Computed values

Calculations on PbSb (Fm-3m, #225) with MS2 (remark: doubtful: the k-mesh, or the interpolation on it, may be too coarse) yield an electronic DOS in a window of about ±0.2 eV centered on the Fermi energy of 0.612 states/eV per atom and a Fermi velocity averaged over the Fermi surface of 12.44 10⁵ m/s.

Calculations on MnCoAl2 (P4/mmm) with GGA-PBEsol yield an electronic DOS in a window of about ±0.2 eV centered on the Fermi energy of 0.442 states/eV per atom, a Fermi velocity averaged over the Fermi surface of 3.979 10⁵ m/s, a DOS spin polarization near EF of -6.68 % and a largest atomic spin magnetic moment of 2.254 Bohr magnetons.